Formula & Space group & Case & Theory & Result & measured \\
\hline
rock-salt zirconium carbide & #225 & - & HSE06 & DOS within ~0.4 eV of E$_F$ 0.108 states/eV per atom & - \\
La2Ni4InPb & Pmm2 & 1 + 1 superlattice & WC & DOS within ~0.4 eV of E$_F$ 0.730 states/eV per atom & - \\
MnCoSi & Pnma & - & PBEsol & DOS within ~0.4 eV of E$_F$ 0.735 states/eV per atom; DOS spin polarization near E$_F$ -17.19 %; largest single-site spin moment (m$_{max}$) 2.714 Bohr magnetons & ordered moment = 3 μB (TiNiSi type, for Mn, approximate) \\
A15 Mo3Al & Pm-3n & - & v2-sregTM & DOS within ~0.4 eV of E$_F$ 0.438 states/eV per atom & - \\
cubic Nb$_3$Co & #223 & - & PBEsol & DOS within ~0.4 eV of E$_F$ 1.027 states/eV per atom & - \\
rhombohedral Ta$_3$Nb$_3$Te$_2$ & #155 & 1/1 superlattice & HSE06 & DOS within ~0.4 eV of E$_F$ 0.411 states/eV per atom & - \\
orthorhombic TiAl$_2$ & #65 & - & HSE06 & DOS within ~0.4 eV of E$_F$ 0.330 states/eV per atom & - \\
monoclinic VPdIr$_2$Pt$_2$ & #8 & 2/2 superlattice & OFR2 & DOS within ~0.4 eV of E$_F$ 1.089 states/eV per atom & - \\
orthorhombic Co$_2$Pt & #62 & - & PBEsol & DOS within ~0.4 eV of E$_F$ 1.130 states/eV per atom; DOS spin polarization near E$_F$ -50.60 %; largest single-site spin moment (m$_{max}$) 1.742 Bohr magnetons & - \\
FePt4Pd3 & I4/mmm & - & PBEsol+SOC & DOS within ~0.4 eV of E$_F$ 1.117 states/eV per atom; largest single-site spin moment (m$_{max}$) 3.163 Bohr magnetons; maximum absolute m$_{orb}$ over all atomic sites 0.069 Bohr magnetons & - \\
Pd6SeS & Amm2 & 1 + 1 superlattice & LDA & DOS within ~0.4 eV of E$_F$ 0.578 states/eV per atom & - \\
LaPd2SbAs & P4/nmm & - & HISS+SOC & DOS within ~0.4 eV of E$_F$ 0.268 states/eV per atom & - \\
tetragonal Ca$_2$Sn$_2$AsP & #99 & - & PBEsol & DOS within ~0.4 eV of E$_F$ 0.229 states/eV per atom; G$_H$ 27.80 GPa; modulus of elasticity (Hill average) 70.02 GPa; single-crystal elastic constant C11 83.82 GPa; single-crystal elastic constant C12 53.74 GPa; single-crystal elastic constant C13 15.14 GPa & - \\
tetragonal RhAl$_2$Cu$_2$ & #83 & 1/1 superlattice & r2SCAN & DOS within ~0.4 eV of E$_F$ 0.361 states/eV per atom & - \\
tetragonal Co$_3$Pt & #123 & - & PBEsol & DOS within ~0.4 eV of E$_F$ 1.116 states/eV per atom; DOS spin polarization near E$_F$ -57.11 %; G$_H$ 118.6 GPa; modulus of elasticity (Hill average) 306.7 GPa; single-crystal elastic constant C11 446.6 GPa; single-crystal elastic constant C12 113.1 GPa & - \\
Rh10SnPb & Cmmm & 1 + 1 superlattice & BEEF-vdW & DOS within ~0.4 eV of E$_F$ 1.275 states/eV per atom & - \\